Calculated properties

With DFT-HSE06, we obtain for a (110) film of ScAu (about 14 Å thick, with Li for the outermost Sc) a computed band gap of 0.0 eV.
Calculations on a neutral O-site vacancy (V_{O}) (site 1 of 2) in orthorhombic Bi2 Ni1 O6 in #58 (36-atom supercell) with DFT-PBEsol yield a density of states within about 0.4 eV of the Fermi level of 0.278 states/eV per atom.
With DFT-r2SCAN, we obtain for a Ni-on-Ru substitution (Ni_{Ru}) in tetragonal Ge2 La1 Mg1 Ru2 in #99 (1 of 8 replaced) a substitution energy of 0.5 eV.
With DFT (LDA), we obtain for N substituting for O in Ba3SiO in Pnma (1 in 8) (remark: doubtful: it includes the strain energy of another functional's geometry) a substitution energy of 3.9 eV.
With r2SCAN+rVV10, we obtain for a freestanding sheet of hexagonal zirconium(IV) selenide in #186 (layer count 3) a mean electron mass of 0.40 m_e.
Calculations on the (110) surface of cubic Ca1 F6 He2 Zr1 in #225 (film thickness 12.1 Å) with DFT-HSE06 yield a computed band gap of 8.0 eV.
With MACE-MPA-0 (machine-learned potential), we obtain for tetragonal Au1 Hf1 N1 in #139 an energy of formation of -1.2 eV/atom.
With DFT-r2SCAN, we obtain for rhombohedral Bi1 Cu1 Sr1 in #160 a lattice constant a of 4.615 Å, a lattice constant c of 27.83 Å, a density of 6.989 g/cm³, a mean distance to the nearest neighbour of 2.820 Å and a shortest distance between two atoms of 2.667 Å.